First-principles data

In3Al2P3Sb2 (space group Imm2, no. 44), on the lattice of In3Al2As3Sb2 / HSE / calculated direct band gap 0.805 eV / median optical transition energy 4.159 eV
C2H4Sb4 (space group P21/c, no. 14), -1% biaxial strain in the (010) plane / r2SCAN+D3(BJ) / unit-cell parameter a 3.585 angstrom / cell parameter along the b axis 16.63 angstrom / c lattice constant 12.21 angstrom / volumetric mass density 4.849 g cm⁻³ / average nearest-neighbour interatomic distance 1.908 angstrom / shortest center-to-vertex distance in the C coordination polyhedron 2.135 angstrom